Calculated properties

At the r2SCAN+rVV10 level, a substitutional copper impurity at the bismuth site (site 2 of 2) in rhombohedral BaBiO₃ (on 1 of 6 sublattice sites) (remark: doubtful: the moment doesn't fit the electron count, so bands are partly filled on this k-mesh) shows a net spin moment of the cell of 0.729 μB and a largest spin moment on one atom of 0.602 μB.
According to vdW-DF-cx, a substitutional oxygen impurity at the fluorine site (next to 1 Al) in Na₂MgAlF₇ weberite (on 1 of 28 sublattice sites) has a net spin moment of the cell of 1 μB and a largest spin moment on one atom of 0.931 μB.
According to r2SCAN meta-GGA, a substitutional phosphorus impurity at the oxygen site (5-fold site) in Mg₆ZrO₈ in No. 225 (on 1 of 32 sublattice sites) has a net spin moment of the cell of 1 μB and a largest spin moment on one atom of 0.512 μB.
According to HSE06 hybrid DFT, As substituting for S (site 5 of 5) in MgZn5S5Te in P3m1 (1 in 15) (remark: doubtful) has a net spin moment of the cell of 0.000 μB and a largest spin moment on one atom of 0.138 μB.
At the HLE17 level, a substitutional ruthenium impurity at the tungsten site in tetragonal BaWO₄ (on 1 of 8 sublattice sites) shows a net spin moment of the cell of 2 μB and a largest spin moment on one atom of 1.073 μB.
According to DFT (PBEsol), a neutral gallium vacancy (site 4 of 5) in Ga₅AlP₃Sb₃ in No. 25 (24 atoms/cell) (remark: doubtful) has a net spin moment of the cell of 0.420 μB and a largest spin moment on one atom of 0.073 μB.
At the DFT-LDA level, a neutral In vacancy in InPO4 in I41/amd (36-atom cell) shows a net spin moment of the cell of 3 μB and a largest spin moment on one atom of 0.428 μB.
At the r2SCAN+D3(BJ)-ATM level, a neutral gallium vacancy (site 1 of 2) in InGaN₂ in No. 7 (32 atoms/cell) shows a net spin moment of the cell of 3 μB and a largest spin moment on one atom of 0.614 μB.
At the DFT-LDA level, S substituting for I in H4NI in P4/nmm (1 in 8) shows a net spin moment of the cell of 1 μB and a largest spin moment on one atom of 0.747 μB.
According to r2SCAN+D3(BJ)-ATM, a neutral indium vacancy (site 2 of 5) in In₅Ga₃N₈ in No. 6 (32 atoms/cell) has a net spin moment of the cell of 3 μB and a largest spin moment on one atom of 0.683 μB.
According to r2SCAN meta-GGA, a neutral beryllium self-interstitial in Be₂SeTe in No. 115 (32 atoms/cell) has a net spin moment of the cell of 0.000 μB and a largest spin moment on one atom of 0.000 μB.
At the optB88-vdW level, a neutral Ca vacancy in CaAl2S2Se2 in Cccm (56-atom cell) (remark: doubtful) shows a net spin moment of the cell of 0.305 μB and a largest spin moment on one atom of 0.033 μB.
According to vdW-DF2, a substitutional boron impurity at the germanium site in spinel Ni₂GeO₄ (on 1 of 4 sublattice sites) has a net spin moment of the cell of 15 μB and a largest spin moment on one atom of 1.482 μB.
At the HSE12s level, a substitutional tantalum impurity at the zinc site in chalcopyrite ZnSnAs₂ (on 1 of 8 sublattice sites) (remark: doubtful) shows a net spin moment of the cell of 1 μB and a largest spin moment on one atom of 0.573 μB.
According to r2SCAN meta-GGA, a substitutional boron impurity at the carbon site in TiSiC₂ in No. 115 (on 1 of 16 sublattice sites) has a net spin moment of the cell of 1 μB and a largest spin moment on one atom of 0.319 μB.
At the rVV10 level, a substitutional antimony impurity at the sulfur site (site 3 of 3) in HfS₃ in No. 11 (on 1 of 24 sublattice sites) (remark: doubtful: the moment doesn't fit the electron count, so bands are partly filled on this k-mesh) shows a net spin moment of the cell of 0.556 μB and a largest spin moment on one atom of 0.153 μB.
At the r2SCAN meta-GGA level, Zn substituting for Co in Co2P2O7 in C2/m (1 in 6) shows a net spin moment of the cell of 15 μB and a largest spin moment on one atom of 2.679 μB.
At the DFT (PBEsol) level, a substitutional phosphorus impurity at the oxygen site (5-fold site) in Ba₃V₂O₈ in No. 166 (3.12% P-doped) shows a net spin moment of the cell of 1 μB and a largest spin moment on one atom of 0.384 μB.
At the DFT (PBEsol) level, a neutral potassium vacancy (7-fold site) in K₂CuBr₃ in No. 62 (48 atoms/cell) shows a net spin moment of the cell of 1 μB and a largest spin moment on one atom of 0.110 μB.
According to r2SCAN+D3(BJ)-ATM, a neutral zinc vacancy (site 1 of 3) in MgZn₆O₇ in No. 44 (28 atoms/cell) has a net spin moment of the cell of 1.976 μB and a largest spin moment on one atom of 0.391 μB.
At the BEEF-vdW level, a substitutional ruthenium impurity at the magnesium site in pyrite-type MgO₂ (on 1 of 8 sublattice sites) shows a net spin moment of the cell of 2 μB and a largest spin moment on one atom of 0.906 μB.
At the DFT (PBEsol) level, a neutral chromium vacancy (site 1 of 2) in Ag₂Cr₃TaS₈ in No. 10 (28 atoms/cell) (remark: not the ground state) shows a net spin moment of the cell of 12 μB and a largest spin moment on one atom of 2.507 μB.
According to HSE06 hybrid DFT, a neutral indium antisite on the titanium site in InMnTiS₃ in No. 63 (36 atoms/cell) (remark: not the ground state; doubtful) has a net spin moment of the cell of 22.34 μB and a largest spin moment on one atom of 4.001 μB.
According to TASK, P substituting for O (6-fold site) in A-type Y2O3 in P-3m1 (1 in 18) has a net spin moment of the cell of 1 μB.